Relaxed structures from a DFT study of these cases:
- interstitial H in Ag (Fm-3m)
- interstitial H next to a vacancy of Ag in Ag (Fm-3m)

They can include metastable forms and reference structures, such as a clean host or a free molecule. Learned potentials proposed many of the starting structures, and made any amorphous part.

A periodic cell (216 Ag and 1 H atoms), relaxed in r2SCAN:
217
Lattice="0 12.314 12.314 12.314 0 12.314 12.314 12.314 0" pbc="T T T"
Ag 6.162 6.162 -0.002
Ag 8.209 8.209 0
Ag 10.257 10.257 -0.002
H 2.052 2.052 2.052
Ag 6.159 4.109 2.052
Ag 4.109 6.159 2.052
Ag 8.21 6.157 2.052
Ag 6.157 8.21 2.052
Ag 10.261 8.209 2.052
Ag 8.209 10.261 2.052
Ag 12.309 10.26 2.052
Ag 10.26 12.309 2.052
Ag 6.159 2.052 4.109
Ag 4.116 4.116 4.116
Ag 8.21 4.105 4.105
Ag 2.052 6.159 4.109
Ag 6.162 6.162 4.107
Ag 10.262 6.157 4.105
Ag 4.105 8.21 4.105
Ag 8.209 8.209 4.105
Ag 12.314 8.208 4.105
Ag 6.157 10.262 4.105
Ag 10.257 10.257 4.107
Ag 14.366 10.26 4.109
Ag 8.208 12.314 4.105
Ag 12.303 12.303 4.116
Ag 10.26 14.366 4.109
Ag 14.366 14.366 4.146
Ag 6.162 -0.002 6.162
Ag 4.109 2.052 6.159
Ag 8.21 2.052 6.157
Ag 2.052 4.109 6.159
Ag 6.162 4.107 6.162
Ag 10.262 4.105 6.157
Ag -0.002 6.162 6.162
Ag 4.107 6.162 6.162
Ag 8.21 6.158 6.158
Ag 12.314 6.157 6.157
Ag 2.052 8.21 6.157
Ag 6.158 8.21 6.158
Ag 10.261 8.208 6.158
Ag 14.366 8.209 6.157
Ag 4.105 10.262 6.157
Ag 8.208 10.261 6.158
Ag 12.312 10.257 6.162
Ag 16.421 10.257 6.162
Ag 6.157 12.314 6.157
Ag 10.257 12.312 6.162
Ag 14.366 12.309 6.159
Ag 8.209 14.366 6.157
Ag 12.309 14.366 6.159
Ag 10.257 16.421 6.162
Ag 8.209 0 8.209
Ag 6.157 2.052 8.21
Ag 10.261 2.052 8.209
Ag 4.105 4.105 8.21
Ag 8.209 4.105 8.209
Ag 12.314 4.105 8.208
Ag 2.052 6.157 8.21
Ag 6.158 6.158 8.21
Ag 10.261 6.158 8.208
Ag 14.366 6.157 8.209
Ag 0 8.209 8.209
Ag 4.105 8.209 8.209
Ag 8.209 8.209 8.209
Ag 12.314 8.209 8.209
Ag 16.419 8.209 8.209
Ag 2.052 10.261 8.209
Ag 6.158 10.261 8.208
Ag 10.261 10.261 8.21
Ag 14.366 10.261 8.21
Ag 18.472 10.261 8.21
Ag 4.105 12.314 8.208
Ag 8.209 12.314 8.209
Ag 12.314 12.314 8.21
Ag 16.419 12.314 8.21
Ag 6.157 14.366 8.209
Ag 10.261 14.366 8.21
Ag 14.366 14.366 8.211
Ag 8.209 16.419 8.209
Ag 12.314 16.419 8.21
Ag 10.261 18.472 8.21
Ag 10.257 -0.002 10.257
Ag 8.209 2.052 10.261
Ag 12.309 2.052 10.26
Ag 6.157 4.105 10.262
Ag 10.257 4.107 10.257
Ag 14.366 4.109 10.26
Ag 4.105 6.157 10.262
Ag 8.208 6.158 10.261
Ag 12.312 6.162 10.257
Ag 16.421 6.162 10.257
Ag 2.052 8.209 10.261
Ag 6.158 8.208 10.261
Ag 10.261 8.21 10.261
Ag 14.366 8.21 10.261
Ag 18.472 8.21 10.261
Ag -0.002 10.257 10.257
Ag 4.107 10.257 10.257
Ag 8.21 10.261 10.261
Ag 12.314 10.262 10.262
Ag 16.419 10.262 10.262
Ag 20.522 10.261 10.261
Ag 2.052 12.309 10.26
Ag 6.162 12.312 10.257
Ag 10.262 12.314 10.262
Ag 14.366 12.314 10.262
Ag 18.471 12.314 10.262
Ag 4.109 14.366 10.26
Ag 8.21 14.366 10.261
Ag 12.314 14.366 10.262
Ag 16.419 14.366 10.262
Ag 6.162 16.421 10.257
Ag 10.262 16.419 10.262
Ag 14.366 16.419 10.262
Ag 8.21 18.472 10.261
Ag 12.314 18.471 10.262
Ag 10.261 20.522 10.261
Ag 10.26 2.052 12.309
Ag 8.208 4.105 12.314
Ag 12.303 4.116 12.303
Ag 6.157 6.157 12.314
Ag 10.257 6.162 12.312
Ag 14.366 6.159 12.309
Ag 4.105 8.208 12.314
Ag 8.209 8.209 12.314
Ag 12.314 8.21 12.314
Ag 16.419 8.21 12.314
Ag 2.052 10.26 12.309
Ag 6.162 10.257 12.312
Ag 10.262 10.262 12.314
Ag 14.366 10.262 12.314
Ag 18.471 10.262 12.314
Ag 4.116 12.303 12.303
Ag 8.21 12.314 12.314
Ag 12.314 12.314 12.314
Ag 16.419 12.314 12.314
Ag 20.522 12.314 12.314
Ag 6.159 14.366 12.309
Ag 10.262 14.366 12.314
Ag 14.366 14.366 12.315
Ag 18.471 14.366 12.314
Ag 8.21 16.419 12.314
Ag 12.314 16.419 12.314
Ag 16.419 16.419 12.314
Ag 10.262 18.471 12.314
Ag 14.366 18.471 12.314
Ag 12.314 20.522 12.314
Ag 10.26 4.109 14.366
Ag 14.366 4.146 14.366
Ag 8.209 6.157 14.366
Ag 12.309 6.159 14.366
Ag 6.157 8.209 14.366
Ag 10.261 8.21 14.366
Ag 14.366 8.211 14.366
Ag 4.109 10.26 14.366
Ag 8.21 10.261 14.366
Ag 12.314 10.262 14.366
Ag 16.419 10.262 14.366
Ag 6.159 12.309 14.366
Ag 10.262 12.314 14.366
Ag 14.366 12.315 14.366
Ag 18.471 12.314 14.366
Ag 4.146 14.366 14.366
Ag 8.211 14.366 14.366
Ag 12.315 14.366 14.366
Ag 16.418 14.366 14.366
Ag 20.522 14.366 14.366
Ag 24.587 14.366 14.366
Ag 10.262 16.419 14.366
Ag 14.366 16.418 14.366
Ag 18.471 16.419 14.366
Ag 12.314 18.471 14.366
Ag 16.419 18.471 14.366
Ag 14.366 20.522 14.366
Ag 14.366 24.587 14.366
Ag 10.257 6.162 16.421
Ag 8.209 8.209 16.419
Ag 12.314 8.21 16.419
Ag 6.162 10.257 16.421
Ag 10.262 10.262 16.419
Ag 14.366 10.262 16.419
Ag 8.21 12.314 16.419
Ag 12.314 12.314 16.419
Ag 16.419 12.314 16.419
Ag 10.262 14.366 16.419
Ag 14.366 14.366 16.418
Ag 18.471 14.366 16.419
Ag 12.314 16.419 16.419
Ag 16.419 16.419 16.419
Ag 20.522 16.419 16.419
Ag 24.617 16.43 16.43
Ag 14.366 18.471 16.419
Ag 18.471 18.471 16.419
Ag 16.419 20.522 16.419
Ag 16.43 24.617 16.43
Ag 10.261 8.21 18.472
Ag 8.21 10.261 18.472
Ag 12.314 10.262 18.471
Ag 10.262 12.314 18.471
Ag 14.366 12.314 18.471
Ag 12.314 14.366 18.471
Ag 16.419 14.366 18.471
Ag 14.366 16.419 18.471
Ag 18.471 16.419 18.471
Ag 16.419 18.471 18.471
Ag 20.522 18.472 18.472
Ag 18.472 20.522 18.472
Ag 10.261 10.261 20.522
Ag 12.314 12.314 20.522
Ag 14.366 14.366 20.522
Ag 16.419 16.419 20.522
Ag 18.472 18.472 20.522
Ag 20.523 20.523 20.523
Ag 14.366 14.366 24.587
Ag 16.43 16.43 24.617
Ag 24.617 24.617 24.617

A periodic cell (216 Ag and 1 H atoms), relaxed in r2SCAN:
217
Lattice="0 12.314 12.314 12.314 0 12.314 12.314 12.314 0" pbc="T T T"
Ag 4.118 4.118 -0.002
Ag 6.159 6.159 -0.001
Ag 8.207 8.207 -0.001
Ag 10.249 10.249 -0.002
H 1.026 1.026 1.026
Ag 6.163 4.11 2.054
Ag 4.11 6.163 2.054
Ag 8.209 6.157 2.053
Ag 6.157 8.209 2.053
Ag 10.257 8.204 2.054
Ag 8.204 10.257 2.054
Ag 4.118 -0.002 4.118
Ag 6.163 2.054 4.11
Ag -0.002 4.118 4.118
Ag 4.107 4.107 4.107
Ag 8.211 4.105 4.105
Ag 2.054 6.163 4.11
Ag 6.158 6.158 4.107
Ag 10.261 6.155 4.105
Ag 4.105 8.211 4.105
Ag 8.208 8.208 4.107
Ag 12.312 8.204 4.11
Ag 14.368 10.249 4.118
Ag 6.155 10.261 4.105
Ag 10.259 10.259 4.107
Ag 8.204 12.312 4.11
Ag 12.307 12.307 4.122
Ag 10.249 14.368 4.118
Ag 14.373 14.373 4.122
Ag 6.159 -0.001 6.159
Ag 4.11 2.054 6.163
Ag 8.209 2.053 6.157
Ag 2.054 4.11 6.163
Ag 6.158 4.107 6.158
Ag 10.261 4.105 6.155
Ag -0.001 6.159 6.159
Ag 4.107 6.158 6.158
Ag 8.209 6.157 6.157
Ag 12.313 6.157 6.157
Ag 2.053 8.209 6.157
Ag 6.157 8.209 6.157
Ag 10.26 8.208 6.158
Ag 14.367 8.207 6.159
Ag 4.105 10.261 6.155
Ag 8.208 10.26 6.158
Ag 12.312 10.257 6.163
Ag 6.157 12.313 6.157
Ag 10.257 12.312 6.163
Ag 14.369 12.312 6.158
Ag 8.207 14.367 6.159
Ag 12.312 14.369 6.158
Ag 8.207 -0.001 8.207
Ag 6.157 2.053 8.209
Ag 10.257 2.054 8.204
Ag 4.105 4.105 8.211
Ag 8.208 4.107 8.208
Ag 12.312 4.11 8.204
Ag 2.053 6.157 8.209
Ag 6.157 6.157 8.209
Ag 10.26 6.158 8.208
Ag 14.367 6.159 8.207
Ag -0.001 8.207 8.207
Ag 4.107 8.208 8.208
Ag 8.209 8.209 8.209
Ag 12.313 8.209 8.209
Ag 16.419 8.21 8.21
Ag 2.054 10.257 8.204
Ag 6.158 10.26 8.208
Ag 10.261 10.261 8.211
Ag 14.367 10.261 8.21
Ag 18.471 10.261 8.21
Ag 4.11 12.312 8.204
Ag 8.209 12.313 8.209
Ag 12.314 12.314 8.209
Ag 16.419 12.314 8.21
Ag 6.159 14.367 8.207
Ag 10.261 14.367 8.21
Ag 14.366 14.366 8.209
Ag 8.21 16.419 8.21
Ag 12.314 16.419 8.21
Ag 10.261 18.471 8.21
Ag 10.249 -0.002 10.249
Ag 14.368 4.118 10.249
Ag -0.002 10.249 10.249
Ag 4.118 14.368 10.249
Ag 8.204 2.054 10.257
Ag 6.155 4.105 10.261
Ag 10.259 4.107 10.259
Ag 4.105 6.155 10.261
Ag 8.208 6.158 10.26
Ag 12.312 6.163 10.257
Ag 2.054 8.204 10.257
Ag 6.158 8.208 10.26
Ag 10.261 8.211 10.261
Ag 14.367 8.21 10.261
Ag 18.471 8.21 10.261
Ag 4.107 10.259 10.259
Ag 8.211 10.261 10.261
Ag 12.314 10.262 10.262
Ag 16.418 10.262 10.262
Ag 6.163 12.312 10.257
Ag 10.262 12.314 10.262
Ag 14.366 12.314 10.262
Ag 18.47 12.314 10.261
Ag 8.21 14.367 10.261
Ag 12.314 14.366 10.262
Ag 16.418 14.366 10.262
Ag 10.262 16.418 10.262
Ag 14.366 16.418 10.262
Ag 8.21 18.471 10.261
Ag 12.314 18.47 10.261
Ag 8.204 4.11 12.312
Ag 12.307 4.122 12.307
Ag 6.157 6.157 12.313
Ag 10.257 6.163 12.312
Ag 14.369 6.158 12.312
Ag 4.11 8.204 12.312
Ag 8.209 8.209 12.313
Ag 12.314 8.209 12.314
Ag 16.419 8.21 12.314
Ag 6.163 10.257 12.312
Ag 10.262 10.262 12.314
Ag 14.366 10.262 12.314
Ag 18.47 10.261 12.314
Ag 4.122 12.307 12.307
Ag 8.209 12.314 12.314
Ag 12.314 12.314 12.314
Ag 16.418 12.314 12.314
Ag 20.522 12.312 12.312
Ag 6.158 14.369 12.312
Ag 10.262 14.366 12.314
Ag 14.366 14.366 12.314
Ag 18.472 14.366 12.314
Ag 22.559 14.373 12.307
Ag 8.21 16.419 12.314
Ag 12.314 16.418 12.314
Ag 16.418 16.418 12.314
Ag 10.261 18.47 12.314
Ag 14.366 18.472 12.314
Ag 12.312 20.522 12.312
Ag 14.373 22.559 12.307
Ag 10.249 4.118 14.368
Ag 14.373 4.122 14.373
Ag 8.207 6.159 14.367
Ag 12.312 6.158 14.369
Ag 6.159 8.207 14.367
Ag 10.261 8.21 14.367
Ag 14.366 8.209 14.366
Ag 4.118 10.249 14.368
Ag 8.21 10.261 14.367
Ag 12.314 10.262 14.366
Ag 16.418 10.262 14.366
Ag 6.158 12.312 14.369
Ag 10.262 12.314 14.366
Ag 14.366 12.314 14.366
Ag 18.472 12.314 14.366
Ag 22.559 12.307 14.373
Ag 4.122 14.373 14.373
Ag 8.209 14.366 14.366
Ag 12.314 14.366 14.366
Ag 16.418 14.366 14.366
Ag 20.522 14.369 14.369
Ag 24.572 14.423 14.423
Ag 10.262 16.418 14.366
Ag 14.366 16.418 14.366
Ag 18.47 16.419 14.367
Ag 12.314 18.472 14.366
Ag 16.419 18.47 14.367
Ag 14.369 20.522 14.369
Ag 12.307 22.559 14.373
Ag 14.423 24.572 14.423
Ag 8.21 8.21 16.419
Ag 12.314 8.21 16.419
Ag 10.262 10.262 16.418
Ag 14.366 10.262 16.418
Ag 8.21 12.314 16.419
Ag 12.314 12.314 16.418
Ag 16.418 12.314 16.418
Ag 10.262 14.366 16.418
Ag 14.366 14.366 16.418
Ag 18.47 14.367 16.419
Ag 12.314 16.418 16.418
Ag 16.418 16.418 16.418
Ag 20.518 16.423 16.423
Ag 14.367 18.47 16.419
Ag 18.471 18.471 16.419
Ag 22.572 18.476 16.423
Ag 16.423 20.518 16.423
Ag 18.476 22.572 16.423
Ag 10.261 8.21 18.471
Ag 8.21 10.261 18.471
Ag 12.314 10.261 18.47
Ag 10.261 12.314 18.47
Ag 14.366 12.314 18.472
Ag 12.314 14.366 18.472
Ag 16.419 14.367 18.47
Ag 14.367 16.419 18.47
Ag 18.471 16.419 18.471
Ag 22.572 16.423 18.476
Ag 16.419 18.471 18.471
Ag 20.522 18.472 18.472
Ag 18.472 20.522 18.472
Ag 16.423 22.572 18.476
Ag 12.312 12.312 20.522
Ag 14.369 14.369 20.522
Ag 16.423 16.423 20.518
Ag 18.472 18.472 20.522
Ag 20.522 20.522 20.522
Ag 22.572 22.572 20.518
Ag 14.373 12.307 22.559
Ag 12.307 14.373 22.559
Ag 18.476 16.423 22.572
Ag 16.423 18.476 22.572
Ag 22.572 20.518 22.572
Ag 20.518 22.572 22.572
Ag 14.423 14.423 24.572
Ag 24.572 24.572 24.572

A periodic cell (215 Ag and 1 H atoms), relaxed in r2SCAN:
216
Lattice="0 12.314 12.314 12.314 0 12.314 12.314 12.314 0" pbc="T T T"
Ag 4.104 4.104 0
Ag 6.159 6.159 0
Ag 2.043 0.015 2.043
Ag 4.1 2.051 2.047
Ag 8.22 10.268 2.047
Ag 12.314 10.3 2.049
Ag 12.314 14.338 2.027
Ag 6.155 4.103 2.051
Ag 4.102 6.154 2.051
Ag 8.206 6.155 2.053
Ag 6.159 8.211 2.051
Ag 10.254 8.206 2.06
Ag 4.108 0.002 4.108
Ag 2.047 2.051 4.1
Ag 6.156 2.053 4.103
Ag 0 4.104 4.104
Ag 4.102 4.102 4.102
Ag 8.209 4.104 4.105
Ag 2.051 6.154 4.102
Ag 6.156 6.157 4.104
Ag 10.261 6.155 4.108
Ag 4.105 8.209 4.105
Ag 8.208 8.212 4.106
Ag 6.159 10.263 4.102
Ag 10.267 10.268 4.094
Ag 14.361 10.268 4.094
Ag 8.206 12.316 4.108
Ag 12.314 12.319 4.097
Ag 10.267 14.365 4.1
Ag 6.157 0 6.157
Ag 4.103 2.053 6.156
Ag 8.211 2.053 6.158
Ag 2.051 4.103 6.155
Ag 6.157 4.104 6.157
Ag 10.263 4.103 6.159
Ag 0 6.159 6.159
Ag 4.104 6.157 6.156
Ag 8.21 6.157 6.158
Ag 12.314 6.159 6.155
Ag 2.051 8.211 6.159
Ag 6.157 8.211 6.157
Ag 10.263 8.211 6.155
Ag 14.365 8.211 6.155
Ag 4.102 10.263 6.159
Ag 8.212 10.263 6.155
Ag 12.314 10.264 6.158
Ag 16.416 10.263 6.155
Ag 6.157 12.314 6.157
Ag 10.263 12.315 6.158
Ag 14.365 12.315 6.158
Ag 8.211 14.367 6.156
Ag 12.314 14.366 6.158
Ag 10.263 16.417 6.155
Ag 8.206 0.002 8.206
Ag 6.158 2.053 8.211
Ag 10.267 2.051 8.214
Ag 4.105 4.104 8.209
Ag 8.212 4.102 8.212
Ag 12.314 4.104 8.21
Ag 2.053 6.155 8.206
Ag 6.158 6.157 8.21
Ag 10.263 6.154 8.212
Ag 14.365 6.154 8.212
Ag 4.106 8.212 8.208
Ag 8.209 8.209 8.209
Ag 12.314 8.209 8.21
Ag 16.419 8.209 8.209
Ag 2.047 10.268 8.22
Ag 6.155 10.263 8.212
Ag 10.262 10.262 8.21
Ag 14.366 10.262 8.21
Ag 18.473 10.263 8.212
Ag 4.108 12.316 8.206
Ag 8.21 12.314 8.21
Ag 12.314 12.314 8.21
Ag 16.418 12.314 8.21
Ag 6.156 14.367 8.211
Ag 10.261 14.367 8.21
Ag 14.367 14.367 8.21
Ag 8.209 16.418 8.209
Ag 12.314 16.42 8.211
Ag 10.261 18.469 8.206
Ag 12.314 20.528 8.217
Ag 10.271 0.015 10.271
Ag 8.214 2.051 10.267
Ag 6.159 4.103 10.263
Ag 10.268 4.095 10.268
Ag 14.36 4.095 10.268
Ag 4.108 6.155 10.261
Ag 8.212 6.154 10.263
Ag 12.314 6.156 10.264
Ag 16.416 6.154 10.263
Ag 2.06 8.206 10.254
Ag 6.155 8.211 10.263
Ag 10.262 8.209 10.262
Ag 14.366 8.209 10.262
Ag 18.473 8.211 10.263
Ag 4.094 10.268 10.267
Ag 8.21 10.262 10.262
Ag 12.314 10.262 10.262
Ag 16.418 10.262 10.262
Ag 20.534 10.268 10.267
Ag 6.158 12.315 10.263
Ag 10.262 12.314 10.262
Ag 14.366 12.314 10.262
Ag 18.47 12.315 10.263
Ag 4.1 14.365 10.267
Ag 8.21 14.367 10.261
Ag 12.314 14.366 10.261
Ag 16.418 14.367 10.261
Ag 6.155 16.417 10.263
Ag 10.262 16.419 10.262
Ag 14.366 16.419 10.262
Ag 8.206 18.469 10.261
Ag 12.314 18.474 10.261
Ag 8.21 4.104 12.314
Ag 12.314 4.09 12.314
Ag 6.155 6.159 12.314
Ag 10.264 6.156 12.314
Ag 14.364 6.156 12.314
Ag 8.21 8.209 12.314
Ag 12.314 8.211 12.314
Ag 16.418 8.209 12.314
Ag 2.049 10.3 12.314
Ag 6.158 10.264 12.314
Ag 10.262 10.262 12.314
Ag 14.366 10.262 12.314
Ag 18.47 10.264 12.314
Ag 22.579 10.3 12.314
Ag 4.097 12.319 12.314
Ag 8.21 12.314 12.314
Ag 12.314 12.314 12.314
Ag 16.418 12.314 12.314
Ag 20.531 12.319 12.314
Ag 2.027 14.338 12.314
Ag 22.601 14.338 12.314
Ag 6.158 14.366 12.314
Ag 10.261 14.366 12.314
Ag 14.367 14.366 12.314
Ag 18.47 14.366 12.314
Ag 8.211 16.42 12.314
Ag 12.314 16.415 12.314
Ag 16.417 16.42 12.314
Ag 10.261 18.474 12.314
Ag 14.367 18.474 12.314
Ag 8.217 20.528 12.314
Ag 12.314 20.497 12.314
Ag 16.411 20.528 12.314
H 12.314 22.601 12.314
Ag 10.268 4.095 14.36
Ag 14.36 4.095 14.36
Ag 8.212 6.154 14.365
Ag 12.314 6.156 14.364
Ag 6.155 8.211 14.365
Ag 10.262 8.209 14.366
Ag 14.366 8.209 14.366
Ag 4.094 10.268 14.361
Ag 8.21 10.262 14.366
Ag 12.314 10.262 14.366
Ag 16.418 10.262 14.366
Ag 6.158 12.315 14.365
Ag 10.262 12.314 14.366
Ag 14.366 12.314 14.366
Ag 18.47 12.315 14.365
Ag 22.585 12.329 14.357
Ag 8.21 14.367 14.367
Ag 12.314 14.366 14.367
Ag 16.418 14.367 14.367
Ag 20.528 14.365 14.361
Ag 10.262 16.419 14.366
Ag 14.366 16.419 14.366
Ag 18.473 16.417 14.365
Ag 12.314 18.474 14.367
Ag 16.422 18.469 14.367
Ag 14.374 20.52 14.374
Ag 10.263 6.154 16.416
Ag 8.209 8.209 16.419
Ag 12.314 8.209 16.418
Ag 6.155 10.263 16.416
Ag 10.262 10.262 16.418
Ag 14.366 10.262 16.418
Ag 8.21 12.314 16.418
Ag 12.314 12.314 16.418
Ag 16.418 12.314 16.418
Ag 10.261 14.367 16.418
Ag 14.367 14.367 16.418
Ag 18.472 14.367 16.417
Ag 12.314 16.42 16.417
Ag 16.419 16.418 16.419
Ag 20.526 16.416 16.416
Ag 14.367 18.469 16.422
Ag 18.472 18.471 16.418
Ag 12.314 20.528 16.411
Ag 16.42 20.525 16.42
Ag 10.263 8.211 18.473
Ag 8.212 10.263 18.473
Ag 12.314 10.264 18.47
Ag 10.263 12.315 18.47
Ag 14.365 12.315 18.47
Ag 12.314 14.366 18.47
Ag 16.417 14.367 18.472
Ag 14.365 16.417 18.473
Ag 18.471 16.418 18.471
Ag 16.418 18.471 18.472
Ag 20.524 18.471 18.47
Ag 18.471 20.525 18.471
Ag 10.267 10.268 20.534
Ag 12.314 12.319 20.531
Ag 14.361 14.365 20.528
Ag 16.416 16.416 20.526
Ag 18.47 18.471 20.524
Ag 20.522 20.525 20.522
Ag 12.314 10.3 22.579
Ag 14.357 12.329 22.585
Ag 12.314 14.338 22.601
Ag 22.568 20.52 22.568

A periodic cell (215 Ag and 1 H atoms), relaxed in r2SCAN:
216
Lattice="0 12.314 12.314 12.314 0 12.314 12.314 12.314 0" pbc="T T T"
Ag 4.096 4.096 0.001
Ag 6.153 6.153 -0.001
Ag 8.209 8.209 -0.001
Ag 10.286 10.286 0
H 0.879 0.879 0.879
Ag 6.16 4.108 2.052
Ag 4.108 6.16 2.052
Ag 8.212 6.16 2.051
Ag 6.16 8.212 2.051
Ag 4.096 0.001 4.096
Ag 6.16 2.052 4.108
Ag 0.001 4.096 4.096
Ag 4.104 4.104 4.104
Ag 8.21 4.105 4.105
Ag 2.052 6.16 4.108
Ag 6.158 6.158 4.104
Ag 10.262 6.158 4.103
Ag 4.105 8.21 4.105
Ag 8.211 8.211 4.102
Ag 12.314 8.207 4.107
Ag 6.158 10.262 4.103
Ag 10.265 10.265 4.099
Ag 14.361 10.266 4.097
Ag 8.207 12.314 4.107
Ag 12.307 12.307 4.114
Ag 10.266 14.361 4.097
Ag 14.368 14.368 4.114
Ag 6.153 -0.001 6.153
Ag 4.108 2.052 6.16
Ag 8.212 2.051 6.16
Ag 2.052 4.108 6.16
Ag 6.158 4.104 6.158
Ag 10.262 4.103 6.158
Ag -0.001 6.153 6.153
Ag 4.104 6.158 6.158
Ag 8.21 6.157 6.157
Ag 12.314 6.157 6.157
Ag 2.051 8.212 6.16
Ag 6.157 8.21 6.157
Ag 10.261 8.21 6.156
Ag 14.367 8.211 6.155
Ag 4.103 10.262 6.158
Ag 8.21 10.261 6.156
Ag 12.313 10.259 6.161
Ag 16.419 10.261 6.156
Ag 6.157 12.314 6.157
Ag 10.259 12.313 6.161
Ag 14.366 12.312 6.157
Ag 8.211 14.367 6.155
Ag 12.312 14.366 6.157
Ag 10.261 16.419 6.156
Ag 8.209 -0.001 8.209
Ag 6.16 2.051 8.212
Ag 4.105 4.105 8.21
Ag 8.211 4.102 8.211
Ag 12.314 4.107 8.207
Ag 2.051 6.16 8.212
Ag 6.157 6.157 8.21
Ag 10.261 6.156 8.21
Ag 14.367 6.155 8.211
Ag -0.001 8.209 8.209
Ag 4.102 8.211 8.211
Ag 8.209 8.209 8.209
Ag 12.314 8.209 8.209
Ag 16.419 8.209 8.209
Ag 6.156 10.261 8.21
Ag 10.261 10.261 8.211
Ag 14.367 10.261 8.209
Ag 18.473 10.262 8.212
Ag 4.107 12.314 8.207
Ag 8.209 12.314 8.209
Ag 12.314 12.314 8.21
Ag 16.419 12.313 8.209
Ag 6.155 14.367 8.211
Ag 10.261 14.367 8.209
Ag 14.366 14.366 8.207
Ag 8.209 16.419 8.209
Ag 12.313 16.419 8.209
Ag 10.262 18.473 8.212
Ag 10.286 0 10.286
Ag 6.158 4.103 10.262
Ag 10.265 4.099 10.265
Ag 14.361 4.097 10.266
Ag 4.103 6.158 10.262
Ag 8.21 6.156 10.261
Ag 12.313 6.161 10.259
Ag 16.419 6.156 10.261
Ag 6.156 8.21 10.261
Ag 10.261 8.211 10.261
Ag 14.367 8.209 10.261
Ag 18.473 8.212 10.262
Ag 0 10.286 10.286
Ag 4.099 10.265 10.265
Ag 8.211 10.261 10.261
Ag 12.314 10.262 10.262
Ag 16.417 10.261 10.261
Ag 20.532 10.267 10.267
Ag 6.161 12.313 10.259
Ag 10.262 12.314 10.262
Ag 14.366 12.314 10.262
Ag 18.47 12.313 10.263
Ag 4.097 14.361 10.266
Ag 8.209 14.367 10.261
Ag 12.314 14.366 10.262
Ag 16.418 14.366 10.261
Ag 20.528 14.36 10.263
Ag 6.156 16.419 10.261
Ag 10.261 16.417 10.261
Ag 14.366 16.418 10.261
Ag 8.212 18.473 10.262
Ag 12.313 18.47 10.263
Ag 10.267 20.532 10.267
Ag 14.36 20.528 10.263
Ag 8.207 4.107 12.314
Ag 12.307 4.114 12.307
Ag 6.157 6.157 12.314
Ag 10.259 6.161 12.313
Ag 14.366 6.157 12.312
Ag 4.107 8.207 12.314
Ag 8.209 8.209 12.314
Ag 12.314 8.21 12.314
Ag 16.419 8.209 12.313
Ag 6.161 10.259 12.313
Ag 10.262 10.262 12.314
Ag 14.366 10.262 12.314
Ag 18.47 10.263 12.313
Ag 4.114 12.307 12.307
Ag 8.21 12.314 12.314
Ag 12.314 12.314 12.314
Ag 16.417 12.314 12.314
Ag 20.534 12.311 12.311
Ag 22.58 14.349 12.305
Ag 6.157 14.366 12.312
Ag 10.262 14.366 12.314
Ag 14.366 14.366 12.314
Ag 18.471 14.364 12.313
Ag 8.209 16.419 12.313
Ag 12.314 16.417 12.314
Ag 16.418 16.418 12.314
Ag 10.263 18.47 12.313
Ag 14.364 18.471 12.313
Ag 12.311 20.534 12.311
Ag 14.349 22.58 12.305
Ag 22.58 12.305 14.349
Ag 12.305 22.58 14.349
Ag 10.266 4.097 14.361
Ag 14.368 4.114 14.368
Ag 8.211 6.155 14.367
Ag 12.312 6.157 14.366
Ag 6.155 8.211 14.367
Ag 10.261 8.209 14.367
Ag 14.366 8.207 14.366
Ag 4.097 10.266 14.361
Ag 8.209 10.261 14.367
Ag 12.314 10.262 14.366
Ag 16.418 10.261 14.366
Ag 20.528 10.263 14.36
Ag 6.157 12.312 14.366
Ag 10.262 12.314 14.366
Ag 14.366 12.314 14.366
Ag 18.471 12.313 14.364
Ag 4.114 14.368 14.368
Ag 8.207 14.366 14.366
Ag 12.314 14.366 14.366
Ag 16.418 14.366 14.366
Ag 20.531 14.362 14.362
Ag 24.597 14.356 14.356
Ag 10.261 16.418 14.366
Ag 14.366 16.418 14.366
Ag 18.473 16.417 14.366
Ag 12.313 18.471 14.364
Ag 16.417 18.473 14.366
Ag 10.263 20.528 14.36
Ag 14.362 20.531 14.362
Ag 14.356 24.597 14.356
Ag 10.261 6.156 16.419
Ag 8.209 8.209 16.419
Ag 12.313 8.209 16.419
Ag 6.156 10.261 16.419
Ag 10.261 10.261 16.417
Ag 14.366 10.261 16.418
Ag 8.209 12.313 16.419
Ag 12.314 12.314 16.417
Ag 16.418 12.314 16.418
Ag 10.261 14.366 16.418
Ag 14.366 14.366 16.418
Ag 18.473 14.366 16.417
Ag 12.314 16.418 16.418
Ag 16.418 16.418 16.418
Ag 20.524 16.417 16.417
Ag 14.366 18.473 16.417
Ag 18.471 18.471 16.418
Ag 16.417 20.524 16.417
Ag 10.262 8.212 18.473
Ag 8.212 10.262 18.473
Ag 12.313 10.263 18.47
Ag 10.263 12.313 18.47
Ag 14.364 12.313 18.471
Ag 12.313 14.364 18.471
Ag 16.417 14.366 18.473
Ag 14.366 16.417 18.473
Ag 18.471 16.418 18.471
Ag 16.418 18.471 18.471
Ag 20.524 18.472 18.472
Ag 18.472 20.524 18.472
Ag 10.267 10.267 20.532
Ag 14.36 10.263 20.528
Ag 12.311 12.311 20.534
Ag 10.263 14.36 20.528
Ag 14.362 14.362 20.531
Ag 16.417 16.417 20.524
Ag 18.472 18.472 20.524
Ag 20.527 20.527 20.527
Ag 14.349 12.305 22.58
Ag 12.305 14.349 22.58
Ag 14.356 14.356 24.597
